{"compound": "Co2Se3", "space_group": "R-3c", "system": "(0001) surface, 7.7 Å film", "method": "MS-PBEl", "average DOS within approximately ±0.4 eV of the Fermi level [states/eV per atom]": 0.366}
{"compound": "SrIrCoO6", "space_group": "P312", "method": "DFT-PBEsol", "elastic stiffness constant C33 [GPa]": 105.5, "elastic stiffness constant C44 [GPa]": 36.39, "Poisson's ratio from the Hill-averaged bulk and shear moduli": 0.324, "polycrystalline longitudinal sound velocity [km/s]": 5.066, "polycrystalline shear wave velocity [km/s]": 2.585, "Debye temperature (elastic) [K]": 368.5}
{"compound": "monoclinic ordered Sn0.3Ge0.1Si0.6", "space_group": "Cm", "system": "neutral Si vacancy (site 6 of 6), periodic cell with 30 atoms", "method": "DFT-r2SCAN", "average outward displacement of the defect's nearest neighbors [angstrom]": -0.337, "max. displacement of host atoms [angstrom]": 0.452}
{"compound": "triclinic Cu7GaAl4", "space_group": "P-1", "method": "DFT-PBEsol", "average DOS within approximately ±0.4 eV of the Fermi level [states/eV per atom]": 0.225}
{"compound": "trigonal AgTeF6", "space_group": "P-31c", "system": "Se-for-Te substitution, sublattice concentration 1/4", "method": "DFT-PBEsol", "a-axis length [angstrom]": 5.656, "unit-cell edge length c [angstrom]": 10.35, "average of the 6 shortest interatomic distances from the doping site [angstrom]": 1.888, "relative variation of the volume per atom [%]": -3.744}
{"compound": "orthorhombic RuCo2Ni3Al6", "space_group": "Pmm2", "method": "SCAN", "remark": "doubtful: it includes the strain energy of another functional's geometry", "enthalpy of formation [eV per atom]": -0.78}
{"compound": "tetragonal Ba2AuAg3Sn4", "space_group": "P-4m2", "system": "Pd-for-Au substitution, sublattice concentration 1/4", "method": "DFT-HSE06", "remark": "doubtful", "substitution energy [eV]": -0.57}
{"compound": "Y3Cu2Zn4", "system": "(001)-cut slab, thickness ≈ 8 Å, indices referred to the ordered cell, La substituted for the outermost Y", "method": "DFT-HSE06", "calculated band gap Eg [eV]": 0.00}
{"compound": "hexagonal Hf3Pt2NiAl3", "space_group": "P-62m", "method": "MACE-MPA-0 (machine-learned potential)", "frequency of the lowest Γ-point optical mode (negative values denote imaginary frequencies) [cm^-1]": 90.63}
{"compound": "triclinic ordered Rb2AgAsSe0.5S3.5", "space_group": "P1", "system": "middle dopant–dopant configuration", "method": "DFT-HSE06", "calculated maximum gap around the Fermi energy [eV]": 2.506, "calculated occupied-unoccupied gap [eV]": 2.506, "pairwise interaction energy ΔE_int (positive = repulsive) [eV]": 0.001}
{"compound": "(110)-oriented tetragonal TiNb4Mo5 surface", "space_group": "P4/mmm", "system": "9.0 Å thick layer", "method": "DFT-HSE06", "WF [eV]": 4.57}
{"compound": "monoclinic ordered Sn1.5GeSi0.5C", "space_group": "Pm", "method": "PET-OMat-S (machine-learned potential)", "volume per atom [Å3/atom]": 22.2}